First-principles data

Task: estimate the scalar-relativistic MP2 result for an isolated pair of neutral Zr and Rh atoms (lowest electronic state found, relative to the separate atoms) (remark: not checked against measurements).
Answer: potential energy of interaction with the atoms 1 Å apart 180.2 eV, potential energy of interaction with the atoms 1.1 Å apart 106.1 eV, potential energy of interaction with the atoms 1.2 Å apart 61.57 eV and potential energy of interaction with the atoms 1.3 Å apart 34.12 eV

Task: estimate the r²SCAN+rVV10 result for (dimethylamino)trimethylsilane adsorbed on TiN(111) fully covered by NH groups sitting where the next N atoms would be (slab cell with a surface area of 0.93 nm²) (remark: not checked against measurements).
Answer: molecular ΔE_ads (negative for binding) -0.66 eV

Task: estimate the binary-encounter-Bethe (BEB) theory on Hartree-Fock orbitals with an ωB97M-V threshold result for gaseous HfBr(NMe2)3 (name: bromotris(dimethylamido)hafnium) (remark: not checked against measurements; Hartree-Fock's electronic state may differ from DFT's).
Answer: maximum total ionisation cross section by electron impact 31.7 Å² and energy of the electron-impact ionisation cross-section maximum 72 eV

Q: What does ωB97X-D3(BJ) give for gaseous MoCl4(NCMe)⁻ (quartet, anion of: (acetonitrile)tetrachloromolybdenum)?
A: The zero point energy (ZPE) is 1.412 eV.

Q: What does DFT (r2SCAN) give for antipolar orthorhombic (Pbca) HfO2 with La on 6.25% of the cation sites and compensating vacancies on 1.56% of the O sites, with the dopants filling adjacent cation planes in turn, normal to the polar phase's c axis (variable-cell relaxation to zero stress, Hf30La2O63 supercell) (remark: not checked against measurements)?
A: The ΔE relative to the polar Pca2_1 phase is -13.6 meV per formula unit.

Task: estimate the scalar-relativistic ωB97M-V result for an isolated neutral Ti–Sr atom pair (head-on impact, CM-frame energies, lowest electronic state obtained) (remark: not checked against measurements).
Answer: minimum internuclear distance at a collision energy of 1 eV 2.550 Å, minimum internuclear distance at a collision energy of 3 eV 2.023 Å, minimum internuclear distance at a collision energy of 10 eV 1.655 Å, minimum internuclear distance at a collision energy of 30 eV 1.364 Å, minimum internuclear distance at a collision energy of 100 eV 1.064 Å and minimum internuclear distance at a collision energy of 300 eV 0.814 Å

Task: estimate the HSE06-D3(BJ)//r²SCAN+rVV10 result for the etch step Cl2(g) → Cl (on 1 O and 1 Ti) + Cl (on 1 Ti) (Cl2 breaking its Cl-Cl bond) on clean tetragonal SrTiO3(001) with TiO2 as the outermost layer (A = 1.21 nm² per surface cell) (remark: not checked against measurements; a lower path may exist).
Answer: activation energy from the adsorbed state 0.38 eV, energy of the transition state relative to the isolated reactants -0.23 eV and Eb,rev 1.04 eV

Task: estimate the r²SCAN with HSE06 band edges result for Cr on Zr's site in ZrO2 (P42/nmc) (in the growth that favours it most, with chemical potentials relative to the elements of -4.49 eV for Cr and -8.96 eV for Zr) (remark: not checked against measurements).
Answer: formation energy (charge +2, Fermi level at VBM) -2.44 eV, formation energy (charge +1, Fermi level at VBM) -0.64 eV, formation energy (charge 0, Fermi level at VBM) 1.30 eV, formation energy (charge -1, Fermi level at VBM) 3.97 eV, formation energy (charge -2, Fermi level at VBM) 8.61 eV and formation energy (charge -3, Fermi level at VBM) 14.64 eV

Q: What does DFT (r2SCAN) give for the Rh/TiN/Rh trilayer of fcc Rh(111) and N-terminated rock-salt TiN(111), 11 atomic planes thick (stack listed bottom to top, 9:7:9 surface unit cells, maximum strain 1.2%, twist between close-packed rows of successive crystals 19° then 19°, leads twinned) (remark: this method missed its lab check; an idealized interface; it has moments that may be an artifact)?
A: The work of adhesion between the TiN and the upper Rh is 2.03 J/m².

Q: What does DFT (r2SCAN) give for bcc Mo Σ5 (310)[001] symmetrical tilt grain boundary with Ge impurity (lowest-energy interstitial site, one solute atom per 0.78 nm²) (remark: this method missed its lab check)?
A: The solute binding energy relative to a substitutional site in bulk Mo, negative if bound is 0.44 eV.

Q: What does HSE06 on r²SCAN geometries give for a Zn atom (bonded to 4 O at 1.95 to 2.04 Å) in amorphous InZnO_x (In/Zn = 1/1) (pristine, quenched model 3) (remark: such values missed their lab check; a learned potential made the glass)?
A: The ⁶⁷Zn NQCC (C_Q) is 17.4 MHz.

Q: What does transition-state theory on ωB97M-V//r²SCAN+rVV10 (no better than guessing on published processes) give for the initial uptake of dimethylbis(methylcyclopentadienyl)hafnium with no inhibitor on amorphous Si3N4 film surface (4.3 NH2/nm² and 4.3 NH/nm²) against amorphous SiO2 film surface (4.1 OH/nm²) (at 10 Pa precursor) (remark: r2SCAN+rVV10 missed its lab check on sticking probabilities; first steps on ideal surfaces, not a film's selectivity; one patch of a glass that a learned potential made; the slab has a lower form; this approach missed its lab check on selectivity)?
A: The log10[uptake rate on Si3N4 / uptake rate on SiO2] at 150 °C is -8.8, the log10[uptake rate on Si3N4 / uptake rate on SiO2] at 250 °C is -7.3 and the log10[uptake rate on Si3N4 / uptake rate on SiO2] at 350 °C is -6.3.

Task: estimate the r²SCAN+rVV10 result for layered hexagonal (held flat) GaN with Sc on 58.3% of the cation sites (stress-free, one quasi-random Sc28Ga20N48 cell).
Answer: Bader charge of Sc (average) 1.89 e, Bader charge of Ga (average) 1.65 e and Bader charge of N (average) -1.79 e

Q: What does PBEsol on r²SCAN+rVV10 geometries give for a t-Hf0.5Zr0.5O2 (101) slab in vacuum (P42/nmc, 6 cation layers) (indexed on a 3.6 × 3.6 × 5.2 Å cell, Hf and Zr in alternate planes, bare, doped with 1 La for Hf and 1 interstitial H per 45 Å² cell, dopants in the second cation layer) (remark: not checked against measurements; the doped film is only metastable)?
A: The ΔE_sol (host + hexagonal La2O3 + H2O → doped host + monoclinic HfO2) is -0.325 eV per La and the change in vacuum-level discontinuity on dopant incorporation (surface near the dopants minus remote surface) is 0.02 eV.

Task: estimate the r²SCAN+rVV10 result for one H2 molecule in amorphous Si40O70 cell representing SiOₓ at x = 1.75 (solute at rest in its lowest-energy site in one amorphous cell, centred 3.08 Å from the nearest atom of the solute-free host, minimum solute–host separation r(H–O) = 2.72 Å) (remark: the glass is a bond-switching model).
Answer: highest harmonic normal-mode frequency of the gas species with the glass network fixed 4350 cm^-1, 2nd largest harmonic wavenumber of the guest species with the host immobilized 250 cm^-1, 3rd highest harmonic eigenfrequency of the guest with the glass immobilised 230 cm^-1 and rigid-host harmonic frequency ω of guest mode 4 (in descending order of frequency) 140 cm^-1

Task: estimate the r²SCAN-D4//PBE0-D3(BJ) result for the gas-phase reaction PbBr3 → PbBr2 + Br.
Answer: reaction enthalpy for bond cleavage at 298 K 102.1 kJ mol⁻¹

Task: estimate the scalar-relativistic r²SCAN result for an isolated neutral Mn–I atom pair (lowest-energy state found, μ > 0 for I(δ+) polarity).
Answer: dipole moment function μ(R) at R = 2.2 Å -0.59 D

Task: estimate the ωB97X-D3(BJ) result for gaseous CuBr2⁺ (triplet, cation of: copper dibromide) (remark: a ground state's spin is unsure).
Answer: stockholder (Hirshfeld) charge on Cu 0.48 e, Hirshfeld net atomic charge on each bromine 0.26 e, Hirshfeld spin population on the Cu atom 0.27 and Hirshfeld Nα − Nβ for each Br atom 0.86

Q: What does DFT (r2SCAN) give for an In atom (bonded to 5 O; 3.73 Å from the defect) at an O vacancy holding two H (charge +2; as one H on metal and a hydroxyl; the missing O was bonded to 4 In; nearest metals In at 2.0 Å, In at 2.3 Å, In at 2.4 Å, In at 3.0 Å and In at 3.7 Å) in In2O3 (amorphous) (remark: not checked against measurements; a learned potential made the glass; without the cell's charged background, about 0.2 eV higher per unit of positive charge; with the core hole its sign may differ)?
A: The initial-state ΔBE(In 1s) vs. the In mean in the defect-free film is 0.12 eV and the initial-state contribution to the In 1s binding energy shift, referenced to the same atom with no defect present is -0.14 eV.

Task: estimate the ωB97M-V//ωB97X-D3(BJ) result for the gas-phase ion-pair formation e⁻ + Hf(NH2)(NMe2)2 → Hf(NMe2)2⁺ + NH2⁻ + e⁻ (remark: not checked against measurements).
Answer: thermodynamic threshold (T = 0 K) 9.41 eV

Q: What does r²SCAN+rVV10 give for the reaction [C2H5O]* + HfCl4 → Cl* + [C2H5O]HfCl3 at a full inhibitor layer of ethanol (bound by EtOH → C2H5O* + ½ H2; 5.4 per nm²), less one molecule per cell, on Co (0001), bare (slab cell with a surface area of 1.47 nm²) (remark: the reference layer relaxed to a lower form)?
A: The reacting Hf-O distance at the transition state is 3.27 Å, the reacting Hf-Cl distance at the transition state is 2.57 Å, the reacting Cl-Co distance at the transition state is 2.43 Å and the reacting O-Co distance at the transition state is 2.08 Å.

Task: estimate the RPBE ΔSCF on r²SCAN+rVV10 geometries result for a surface Ir atom (bonded to H and 9 Ir, and to Si of the adsorbate; 0.2 Å above the adsorbate-free surface's top heavy atom) beside the adsorbed product of the step SiH2Cl* → SiH2* + Cl* (earlier: SiH2Cl2 dissociates at its bond to Cl) on bare Ir(111) (coverage 0.98 per nm²) (remark: its lab check passed, but had no case like this; one H had left the Si atom beforehand, which the equation doesn't show; the product may have lower forms).
Answer: Ir 4f7/2 XPS peak position on a Fermi-referenced binding-energy scale calibrated with one measured line 60.74 eV and Ir 4f7/2 binding energy shift relative to the substrate peak -0.07 eV

Task: estimate the DFT (r2SCAN) result for an O atom (bonded to 3 Ga; 3.75 Å from the defect) at interstitial H (charge -1; as H on metal; nearest metals Ga at 1.5 Å, Ga at 2.5 Å, In at 2.5 Å, Ga at 3.0 Å and Ga at 3.2 Å) in amorphous InGaO_x (In/Ga = 1/5) (remark: such values missed their lab check; a learned potential made the glass; usually not the lowest form at this charge; includes a lasting rearrangement of the glass; the sign means little, as η is near 1).
Answer: C_Q (e²qQ/h) of ¹⁷O -3.83 MHz and asymmetry ηQ of the quadrupole coupling tensor 0.91

Task: estimate the r²SCAN ΔSCF on r²SCAN+rVV10 geometries result for a C atom (bonded to 3 H and Si; one of 3 alike) of intact adsorbed SiMe3(NMe2) on Si-terminated bare CoSi2(111) surface (outermost trilayer Si-Co-Si) (adsorption density 0.91 nm⁻²) (remark: not checked against measurements; the hole is probably overscreened in this small cell).
Answer: C 1s binding energy plus the adsorbate-free surface's work function, minus the 1s binding energy of C bonded to 3 H and one Si in gas-phase Me3SiNMe2 -0.09 eV and screening part of the carbon 1s core-level shift measured from C with 3 H and one Si as bonded neighbours in SiMe3(NMe2) vapour (aligned to the vacuum level by adding the adsorbate-free work function) -1.66 eV

Task: estimate the PBEsol at r²SCAN's lattice result for the hafnium–oxygen complex (Hf_Si–O_i) in β-Si3N4 (charge -2, C1 but nearly Cs symmetry, atom: the defect's O, with 1 Si and 1 Hf as neighbours).
Answer: highest single-atom vibrational wavenumber with all other atoms frozen 782 cm^-1

Q: What does PBE0-D3(BJ)//ωB97X-D3(BJ) give for the gas-phase dissociative ionization e⁻ + YOCl → YO⁺ + Cl + 2 e⁻ (remark: not checked against measurements)?
A: The thermodynamic threshold (T = 0 K) is 10.77 eV.

Task: estimate the ωB97M-V//ωB97X-D3(BJ) result for the gas-phase ligand exchange Al(CH3CH(CH3)O)(CH3)2 + Si2H6 → AlH(CH3CH(CH3)O)(CH3) + CH3SiH2SiH3 (remark: not checked against measurements).
Answer: activation enthalpy at 298 K relative to the separated reactants on the singlet surface 98.0 kJ mol⁻¹

Q: What does a mean-field microkinetic model on rev-vdW-DF2 (worse than guessing on published processes) give for the thermal ALD cycle NbBr5 → purge → SiH4 → purge → H2 → purge for NbSi2 on the Si-terminated (10-12) surface of NbSi2 (doses: 10 Pa for 2 s then 100 Pa for 10 s then 100 Pa for 10 s, with 5 s purges) (remark: this model missed its lab check; some by-products' volatility is assumed; whether it grows is reversed if a metal atom can join or leave the film with one halogen; saturation is unsure, as dense layers rebuild the surface; etching; that may be false, as this functional puts deposition too far uphill; the amount may depend on the film's assumed reach)?
A: The net growth per cycle (GPC) of Nb at 200 °C is -1.7 atoms/nm², the net growth per cycle (GPC) of Si at 200 °C is -3.4 atoms/nm², the net growth per cycle (GPC) of Nb at 300 °C is -5.0 atoms/nm², the net growth per cycle (GPC) of Si at 300 °C is -10 atoms/nm², the net growth per cycle (GPC) of Nb at 400 °C is -5.0 atoms/nm² and the net growth per cycle (GPC) of Si at 400 °C is -10 atoms/nm².

Q: What does DFT (PBEsol) give for Ti (0001) (remark: the program warned about an electronic state)?
A: The electron work function is 4.47 eV.

Q: What does r²SCAN+rVV10 give for a 5-atom Nb cluster on monolayer MoS2 (remark: this method missed its lab check; reactions weren't searched for, so a lower one may exist)?
A: The energy of the surface-bond-breaking configuration relative to the lowest-energy intact configuration is -3.97 eV.

Task: estimate the r²SCAN ΔSCF on r²SCAN+rVV10 geometries result for a Si atom (in C6H15NSi; bonded to 2 H and N, and to 3 W of the surface) of reacted SiH3(NiPr2) (split into C6H16NSi (on W) and H (on W)) on bare (110)-oriented tungsten surface (adsorption density 0.88 nm⁻²) (remark: its lab check passed, but had no case like this; other products may be lower).
Answer: Si 2p3/2 XPS peak position on a Fermi-referenced binding-energy scale calibrated with one measured line 100.39 eV

Task: estimate the r²SCAN-D4//ωB97X-D3(BJ) result for the dipolar dissociation (DD) channel e⁻ + BFBr → Br⁻ + [BF]⁺ + e⁻ (gas phase) (remark: not checked against measurements).
Answer: thermodynamic threshold (T = 0 K) 9.93 eV